DFT results

Task: estimate the r2SCAN result for CrMgH$_{6}$ in R$\bar{3}$ (remark: doubtful: it includes the strain energy of another functional's geometry).
Answer: formation energy per atom 0.25 eV atom⁻¹

Task: estimate the r2SCAN result for Fe$_{3}$Ti$_{5}$ in Cmmm.
Answer: formation energy per atom -0.04 eV atom⁻¹